First-principles data

Within r2SCAN-D4//ωB97X-D3(BJ), the gas-phase protolysis Ga(CH3)3 + (CH3)2NNH2 → Ga(CH3N(CH3)NH)(CH3)2 + CH4 is found to have a reaction enthalpy at 298 K of -75.1 kJ/mol.
the gas-phase conversion of Ti(NH2)3Br to Ti(NH2)4 via protonolysis by NH3 with release of HBr was studied in r2SCAN-D4//ωB97X-D3(BJ) (remark: the same calculation in ωB97M-V missed its lab check on transition metals' reaction enthalpies), where its reaction enthalpy at 298 K equals 108.2 kJ/mol.
the gas-phase oxidative addition CuCl + GeH4 → CuH(GeH3)Cl was studied in r2SCAN-D4//ωB97X-D3(BJ) (remark: the same calculation in ωB97M-V missed its lab check on transition metals' reaction enthalpies; a species has a lower, rearranged form; a species is a high-lying triplet, not what would really form), where its reaction enthalpy at 298 K equals 109.2 kJ/mol.
Within ωB97M-V//ωB97X-D3(BJ), the gas-phase conversion of Ni(CH2CHCH2)2 to Ni(CH2CHCH2)Br via protonolysis by HBr with release of CH3CHCH2 (remark: this method missed its lab check on transition metals' reaction enthalpies) is found to have a reaction enthalpy at 298 K of -39.6 kJ/mol, a Gibbs energy of reaction at 100 °C and 1 bar of -61.6 kJ/mol, a Gibbs energy of reaction at 200 °C and 1 bar of -66.8 kJ/mol, a Gibbs energy of reaction at 300 °C and 1 bar of -71.8 kJ/mol and a Gibbs energy of reaction at 400 °C and 1 bar of -76.5 kJ/mol.
Within PBE0-D3(BJ)//ωB97X-D3(BJ), the gas-phase oxidative addition Rh(C2H4)Cp + GeH4 → RhH(C2H4)(GeH3)Cp (remark: the same calculation in ωB97M-V missed its lab check on transition metals' reaction enthalpies) is found to have a reaction enthalpy at 298 K of -170.0 kJ/mol.
Within ωB97M-V//ωB97X-D3(BJ), the protolysis reaction ScBr3(g) + CH3CH(CH3)OH(g) → Sc(CH3CH(CH3)O)Br2(g) + HBr(g) (remark: this method missed its lab check on transition metals' reaction enthalpies) is found to have a reaction enthalpy at 298 K of 2.5 kJ/mol, a Gibbs energy of reaction at 100 °C and 1 bar of 6.4 kJ/mol, a Gibbs energy of reaction at 200 °C and 1 bar of 7.9 kJ/mol, a Gibbs energy of reaction at 300 °C and 1 bar of 9.4 kJ/mol and a Gibbs energy of reaction at 400 °C and 1 bar of 10.9 kJ/mol.
the gas-phase oxidative addition Ir(EtCp)(CO) + H2O → IrH(EtCp)(OH)(CO) was studied in r2SCAN-D4//ωB97X-D3(BJ) (remark: the same calculation in ωB97M-V missed its lab check on transition metals' reaction enthalpies; strong spin-orbit coupling is left out), where its reaction enthalpy at 298 K equals -139.9 kJ/mol.
Within ωB97M-V//ωB97X-D3(BJ), the gas-phase protolysis Mo(N(CH3)2)4 + CH3CH(CH3)OH → Mo(CH3CH(CH3)O)(N(CH3)2)3 + HN(CH3)2 (remark: this method missed its lab check on transition metals' reaction enthalpies) is found to have a reaction enthalpy at 298 K of -23.7 kJ/mol, a Gibbs energy of reaction at 100 °C and 1 bar of -22.5 kJ/mol, a Gibbs energy of reaction at 200 °C and 1 bar of -22.0 kJ/mol, a Gibbs energy of reaction at 300 °C and 1 bar of -21.5 kJ/mol and a Gibbs energy of reaction at 400 °C and 1 bar of -21.0 kJ/mol.